Computed values

SrBeSi in P6<sub>3</sub>/mmc
functional: r²SCAN
bulk modulus B<sub>0</sub>: 59 GPa